Crystal	System	Theory	Remark	Result
amorphous oxide of Ga and Zn in the atomic ratio 2:1	Ga atom (with a share of the trapped electrons; neighbours O at 1.85, 1.85 and 1.89 Å; nearest metal Ga at 2.38 Å; 4.75 Å from the defect) at interstitial H (charge -1; as a hydroxyl; nearest metals Ga at 2.4 Å, Zn at 2.5 Å, Ga at 2.7 Å, Zn at 2.8 Å and Ga at 2.9 Å)	HSE06 on r2SCAN geometries	such values missed their lab check; a learned potential made the glass; metals trap two of the electrons; includes a lasting rearrangement of the glass	⁷¹Ga quadrupolar coupling constant C_Q 17.0 MHz; quadrupolar asymmetry parameter ηQ 0.64
hexagonal boron nitride	vacancy-Si pair (V_B–Si_B), at the measured lattice, charge -1, spin 1/2, about C1 symmetry, nucleus: N with 3 B at 1.44 to 1.47 Å, 2.44 Å from the atom with the most spin	HSE06 hybrid DFT	-	¹⁴N HFC principal value Aii (lowest in magnitude) 9.24 MHz; principal component of A(¹⁴N) with the second-largest magnitude 9.27 MHz; largest-magnitude principal component of the nitrogen-14 hyperfine interaction 14.8 MHz; core polarisation term of the ¹⁴N isotropic HFCC -1.54 MHz
amorphous Ga2O3	O atom (bonded to 3 Ga; 3.63 Å from the defect) at an O vacancy (charge 0; the missing O was bonded to 3 Ga; nearest metals Ga at 1.7 Å, Ga at 1.7 Å, Ga at 2.1 Å, Ga at 3.1 Å and Ga at 3.2 Å)	r2SCAN meta-GGA	such values missed their lab check; a learned potential made the glass	¹⁷O quadrupolar coupling constant C_Q 5.09 MHz; quadrupolar asymmetry parameter ηQ 0.71
α-cristobalite SiO2(101) with 4.9 single silanols per nm²	reaction O-Mn(C5H5)* + N2H4 → O-Mn(NHNH2)* + CpH (co-reactant's ligand exchange; following O-H* + MnCp2 → O-Mn(C5H5)* + CpH; the grafted Mn is bonded to one O and one OH of the surface), 1.63 nm² cell	transition-state theory on r2SCAN+rVV10	this method missed its lab check on barriers; the products lie above the transition state; the reference surface isn't in its lowest form	log k (base 10, s⁻¹) referenced to the adsorbed state, T = 400 °C 5.6